When a 2D sheet of rhombohedral WS$_2$ (3-layer-thick film) is calculated with rev-vdW-DF2, the cleavage energy is 0.43 J/m2.
When Si$_3$GeCSn [Cm, monoclinic] is calculated with PET-OMat-S (machine-learned potential), the energy of formation is 0.36 eV/atom.
We ran PET-OMAD-S (machine-learned potential) on Au replacing Pt (Au$_{Pt}$) in In$_2$Pt [Fm$\bar{3}$m, cubic] (1/8 substitution) and found that its substitution energy is 0.61 eV.
We ran DFT (LDA) on a SiGe(001) slab [C2/c, monoclinic] (4.8-Å-thick slab passivated with hydrogen) and found that its electron affinity is 3.00 eV.
We ran rev-vdW-DF2 on a 2D sheet of BN [Fmm2, orthorhombic] (2-layer-thick film) and found that its cleavage energy is 0.37 J/m2.
When ZnCd$_2$Te$_3$ [Cmc2$_1$, orthorhombic] is calculated with DFT-PBEsol, the volume is 32.1 Å³/atom.
We ran HSE06@PBE on a LaNaOSe(11$\bar{2}$0) slab [R3m, rhombohedral] (6.0 Å slab) and found that its ionization energy is 4.87 eV.
We ran DFT-PBEsol on a HfN(10$\bar{1}$0) slab [P6$_3$/mmc, hexagonal] (10.9 Å slab) and found that its density of states within about 0.2 eV of the Fermi level is 0.369 states/eV per atom.
We ran DFT-PBE on a CuOsZr$_2$(110) slab [P4/mmm, tetragonal] (4.6 Å slab) and found that its surface energy is 1.54 J/m2.
We ran AM05 on a GaInS$_3$(010) slab [Cc, monoclinic] (13.3 Å slab) (remark: doubtful: it includes the strain energy of another functional's geometry) and found that its surface energy is 0.43 J/m2.
We ran DFT-PBEsol on InCuSSe [P3m1, trigonal] and found that its lowest optical phonon at the zone centre (negative if imaginary) is 35.61 cm⁻¹.
When ZnBe$_5$Hg$_3$Cd$_3$S$_{12}$ [P31m, trigonal] is calculated with DFT-r2SCAN, the volume is 20.1 Å³/atom.
When Ba$_2$LiNaH$_6$ [I4/mmm, tetragonal] is calculated with DFT-PBE, the lattice constant a is 5.847 Å, the lattice constant c is 8.268 Å, the density is 3.649 g/cm³, the mean distance to the nearest neighbour is 2.175 Å and the mean distance from Ba to its 12 nearest neighbours is 2.925 Å.
We ran r2SCAN+rVV10 on a 2D sheet of PtSn$_2$S$_3$Se$_3$ [Cm, monoclinic] (2-layer-thick film) (remark: doubtful) and found that its electron affinity is 4.72 eV.
When C replacing N (C$_{N}$) (site 8 of 8) in GeSn$_2$N$_4$ [Pm, monoclinic] (1/16 substitution) is calculated with DFT-PBE, the theoretical widest gap near the Fermi level is 0.286 eV and the theoretical gap between filled and empty levels is 0.286 eV.
We ran HSE03 on O'3-NaNiO2 [C2/m] and found that its theoretical band gap is 1.58 eV.